First-principles data

compound & symmetry & functional & cell volume per atom [Å³ per atom] \\
\hline
orthorhombic cadmium zinc oxide (Cd2Zn3O5) & Cmc2_1 & r²SCAN & 12.7 \\
trigonal indium silicide (InSi) & P-3m1 & r²SCAN & 23.8 \\
monoclinic gold hafnium oxide (Au2Hf2O5) & C2/m & r²SCAN & 14.1 \\
orthorhombic lutetium scandium aluminum oxide (LuScAl2O6) & Pmc2_1 & r²SCAN & 9.6 \\
monoclinic Ge2TeS6 & P2_1 & r2SCAN+rVV10 & 25.4 \\
triclinic thallium titanium oxide (Tl4TiO4) & P-1 & r²SCAN & 23.9 \\
Lu2Bi3 & P4/nmm & r2SCAN+rVV10 & 30.9 \\
trigonal Zn3InBi3 intermetallic & P3 & r2SCAN+rVV10 & 26.6 \\
orthorhombic platinum tungsten oxide (PtWO4) & Cmmm & HSE06 & 16.6 \\
monoclinic zirconium molybdenum oxide (ZrMoO5) & P2_1/c & r2SCAN+rVV10 & 12.2 \\
Ag2ZnCoS3 & Ima2 & r2SCAN+rVV10 & 17.8 \\
rhombohedral MgCo3Zn2 intermetallic & R3m & r²SCAN & 13.2 \\
tetragonal Ni11Ir intermetallic & P4/nmm & r²SCAN & 11.0 \\
trigonal copper cobalt gold selenide (CuCoAuSe3) & P-3m1 & r2SCAN+rVV10 & 19.4 \\
orthorhombic cadmium iron telluride (CdFe2Te4) & Pmn2_1 & r²SCAN & 31.4 \\
cubic LiZn3PN4 & P-43m & r²SCAN & 9.9 \\
MgPNS2 & I-4 & r2SCAN+rVV10 & 19.2 \\
orthorhombic strontium iridium oxide (Sr2IrO3) & Immm & r²SCAN & 15.1 \\
monoclinic Mn(SO4)F & C2/c & r2SCAN+U & 16.0 \\
monoclinic barium gallium titanium oxide (BaGa2TiO6) & C2/m & r²SCAN & 11.8 \\
orthorhombic manganese iron germanide (MnFe2Ge2) & Pmma & r²SCAN & 14.1 \\
monoclinic lanthanum manganese aluminum oxide (LaMnAlO4) & P2_1/c & r2SCAN+U & 14.2 \\
Ga5BiP4 & P1 & r2SCAN+rVV10 & 21.5 \\
YMoSe3 & Pnma & r2SCAN+rVV10 & 21.0 \\